[r²SCAN with HSE06 band edges] 4H-SiC (P6_3mc, #186), Rh-for-C substitution, crystallographic site 2a located at 0, 0, 0.19: charge-state transition level (+1/0) referenced to the VBM = 2.53 eV, charge-state transition level (+1/0) under the CBM = 0.61 eV, charge-state transition level (0/-1) referenced to the VBM = 2.73 eV, charge-state transition level (0/-1) under the CBM = 0.41 eV
[r²SCAN+rVV10 with HSE06 band edges] monoclinic Bi2WO4(TeO3)2 (C2/c, #15), Er-for-Bi substitution, in the growth environment that most promotes this defect: defect formation energy of the +2 charge state for EF at the valence band edge = 0.19 eV, defect formation energy of the +1 charge state for EF at the valence band edge = 0.02 eV, defect formation energy of the 0 charge state for EF at the valence band edge = 0.33 eV